- NiAg5 (Cmmm): HSE06 hybrid DFT volume 16.5 Å³/atom
- MgZn3S2Se2 (Amm2): HSE06 hybrid DFT theoretical band gap 2.84 eV
- Heusler MnPd2Ge (Fm-3m): optB86b-vdW energy of formation -0.29 eV/atom
- BaPbS2 (Pm): DFT (PBEsol) transverse speed of sound in a polycrystal 1.687 km/s, elastic Debye temperature 181.8 K
- Sc6Ga2O (Fm-3m): DFT (PBEsol) lowest optical phonon at the zone centre (negative if imaginary) 81.74 cm⁻¹, electron-phonon coupling constant λ 0.417, electrons' mean free path at 300 K 3.356 nm
- ScRhCu2 (P4/mmm): TM volume 13.9 Å³/atom
- trititanium aluminide (Ti3Al) (Pm-3m), on the lattice of Ti3In: HISS density of states within about 0.2 eV of the Fermi level 0.708 states/eV per atom
- LaAlGa2O6 (R-3): r2SCAN meta-GGA theoretical band gap 4.38 eV
- RuAl2 (I4/mmm): optPBE-vdW volume 14.1 Å³/atom
- ZrAuCu2 (Pmm2), on the lattice of ZrAuAg2: HSE06 hybrid DFT density of states within about 0.2 eV of the Fermi level 0.534 states/eV per atom, mean Fermi velocity 5.037 10⁵ m/s
- Rb2Li2TeSe (Imma), +1% uniaxial strain along [001]: r2SCAN meta-GGA volume 29.9 Å³/atom
- CaScCu2Pb2 (P-3m1), +1.5% biaxial strain in the (0001) plane: vdW-DF3-opt2 volume 21.8 Å³/atom
- Ta4Ru3Al (P4/mmm): DFT (PBEsol) elastic constant C33 276.2 GPa, elastic constant C44 70.98 GPa, Poisson's ratio (Hill average) 0.352, longitudinal speed of sound in a polycrystal 4.723 km/s, transverse speed of sound in a polycrystal 2.258 km/s, elastic Debye temperature 300.9 K
- Ta2NbC2Si (I4mm): r2SCAN meta-GGA density 9.954 g/cm³, mean distance to the nearest neighbour 2.262 Å, lattice constant a 3.082 Å, lattice constant c 17.80 Å, mean distance from the Nb site to its 5 nearest neighbours 2.196 Å
- Na2KPS4 (I-42m): PET-OMat-S (machine-learned potential) energy of formation -0.93 eV/atom
- zincblende indium(III) antimonide (F-43m), +3.6% uniaxial strain along [110], other dimensions held: r2SCAN meta-GGA energy relative to the unstrained cell 10.17 meV/atom, uniaxial stress, positive in tension 2.526 GPa